First-principles data

Within r2SCAN+rVV10, Cu2CdSnTe2Se2(011) surface [Fmm2] is found to have a surface energy of 0.5 J/m².

The (221) surface of ThCo2Ni3 [Cmmm] was studied in r2SCAN meta-GGA, where its surface energy equals 2.0 J/m².

Ag16Al15SbSe8S24(112) surface [P1] was studied in r2SCAN meta-GGA, where its surface energy equals 0.5 J/m².

Zr2Si(332) surface [I4/mcm] was studied in r2SCAN meta-GGA, where its surface energy equals 2.1 J/m².

Within r2SCAN meta-GGA, the (110) surface of Pb4ZrTi3O12 [I4mm] is found to have a surface energy of 1.1 J/m².

The (110) surface of Al2MoO6 [P42/mnm] was studied in r2SCAN+U, where its surface energy equals 0.8 J/m².

RbGe3NbO9(21-30) surface [P-6c2] was studied in r2SCAN meta-GGA (remark: may be polar), where its surface energy equals 1.1 J/m².

CuCd2AlTe4(102) surface [I-42m] was studied in r2SCAN+rVV10, where its surface energy equals 0.5 J/m².

Within r2SCAN meta-GGA, Mg2Ni3Si(01-12) surface [R-3m] (no spin) is found to have a surface energy of 1.9 J/m².

Within r2SCAN+rVV10, HfSe2S(10-3) surface [P21/m] (remark: perhaps lowered by a distortion) is found to have a surface energy of 0.3 J/m².

Mn2CoGa(011) surface [Imm2] was studied in r2SCAN meta-GGA, where its surface energy equals 2.0 J/m².

Within r2SCAN meta-GGA, the (0001) surface of Co4Pd3 [R-3m] (no spin) is found to have a surface energy of 1.2 J/m².

The (151) surface of V5B6 [Cmmm] was studied in r2SCAN+rVV10, where its surface energy equals 3.8 J/m².

Within r2SCAN+rVV10, ScSbTe3(001) surface [P21/m] is found to have a surface energy of 0.1 J/m².

Within r2SCAN+U+rVV10, Ti2VO4(111) surface [Fdd2] is found to have a surface energy of 1.8 J/m².

Within r2SCAN meta-GGA, CuSn2As3(13-1) surface [Cc] is found to have a surface energy of 0.6 J/m².